Computed values

ZnGa2SnN4 (space group I-42m, tetragonal) was studied in DFT-PBEsol, where its Debye temperature from elastic constants equals 519.3 K.

Within DFT-PBEsol, CdInGaSe2Te2 (space group C2, monoclinic) is found to have an average volume per atom of 30.2 Å3/atom.

SrLu2S2H4 (space group I4/mmm, tetragonal) was studied in DFT-r2SCAN, where its lowest Γ-point phonon frequency excluding acoustic modes (imaginary reported as negative) equals 71.24 cm⁻¹.

RbInO2 (space group R3m, rhombohedral) was studied in DFT-PBEsol, where its electron band mass equals 0.28 m_0.

Within PET-OMat-S (machine-learned potential), MgCeSn (space group I4/mmm, tetragonal) (+1% biaxial strain in the (100) plane) is found to have an average volume per atom of 28.1 Å3/atom.

Within PET-OMAD-S (machine-learned potential), Mg2PdSi2 (space group P4/mbm, tetragonal) is found to have an elastic modulus C44 of 21.10 GPa, a Poisson's ratio (Voigt–Reuss–Hill average) of 0.303, an aggregate compressional wave velocity VP of 5.926 km s⁻¹, a polycrystalline transverse sound velocity of 3.151 km s⁻¹ and a Debye temperature from elastic constants of 411.8 K.

Sc3Ru2Ir (space group P4/mmm, tetragonal) (on the lattice of Sc3Ru2Ni) was studied in DFT (LDA), where its D(E) averaged from about 0.2 eV below to about 0.2 eV above EF equals 0.534 states/eV per atom.

Within SCAN+rVV10, ZrSnSe2Te2 (space group P3m1, trigonal) is found to have an average volume per atom of 29.0 Å3/atom.

Within sX-LDA, Hf2N2S (space group Immm, orthorhombic) (-2.4% uniaxial strain along [010]) is found to have a computed bandgap energy of 2.76 eV.

Within DFT-r2SCAN, Hg3ZnS3Te (space group Pm, monoclinic) (on the lattice of Cd3ZnS3Te) is found to have a lowest Γ-point phonon frequency excluding acoustic modes (imaginary reported as negative) of 20.18 cm⁻¹.

KSnS3 (space group P-1, triclinic) was studied in DFT-r2SCAN, where its relative permittivity εr (electronic contribution, averaged over directions) equals 4.737 and its mean long-wavelength refractive index equals 2.176.

Within DFT-HSE06, Ag2CdSnSeS3 (space group Pm, monoclinic) is found to have a mh* (harmonic average over directions) of 0.355 m_0.

Within GAM, magnesium scandium selenide (MgSc2Se4) (space group I-42m, tetragonal) is found to have a static εr of 8.9.

Within DFT-r2SCAN, CaMgSn (space group P6_3mc, hexagonal) is found to have a D(E) averaged from about 0.2 eV below to about 0.2 eV above EF of 0.085 states/eV per atom.

Within DFT-PBEsol, AgCu2AuSn2 (space group I4mm, tetragonal) (+1.8% shear strain between [110] and [001]) (remark: without LO-TO splitting) is found to have a highest Γ-point phonon frequency of 186 cm⁻¹.

Within DFT-PBEsol, WPt2Cu (space group P4/mmm, tetragonal) (-1.5% biaxial strain in the (100) plane) is found to have an average volume per atom of 13.9 Å3/atom.

Within DFT-HSE06, L21 MnFe2Si is found to have a D(E) averaged from about 0.2 eV below to about 0.2 eV above EF of 0.659 states/eV per atom, a near-EF spin polarization of -60.34 % and a largest local spin magnetic moment μ_spin of 3.411 μB.

TaRhPt (space group Imm2) was studied in DFT-HSE06 (remark: doubtful: it relaxed to a cell whose proportions differ from the given one's by over 8%), where its computed bandgap energy equals 0.00 eV.

Within DFT-PBEsol, antiperovskite tetracobalt nitride (-1.5% biaxial strain in the (111) plane) is found to have an average volume per atom of 9.7 Å3/atom.

Within DFT-r2SCAN, NaSbTe2 (space group C2/m, monoclinic) (remark: doubtful) is found to have a static εr of 72.8.

Within DFT-r2SCAN, LiBeAs (space group P63/mmc) is found to have a D(E) averaged from about 0.2 eV below to about 0.2 eV above EF of 0.077 states/eV per atom.

MoZrTa2Si2 (space group Fmm2, orthorhombic) was studied in DFT-r2SCAN, where its electrical resistivity at 300 K equals 46.7 uOhm cm.

In experiments on ZnSe (P63mc), a = 4.003, c = 6.54 Å (wurtzite) and the density is 5.28 g/cm³ (wurtzite). Within DFT-r2SCAN, 2H-zinc selenide is found to have a unit cell dimension a of 3.999 Å, a cell length c of 6.571 Å, a theoretical density of 5.267 g cm⁻³, a mean nearest-neighbour (NN) spacing of 2.453 Å and an average distance d_avg from Se to the 4 nearest atoms of 2.454 Å.

BiAlF6 (space group R-3) was studied in DFT-PBEsol (remark: doubtful), where its mh* (harmonic average over directions) equals 6.002 m_0.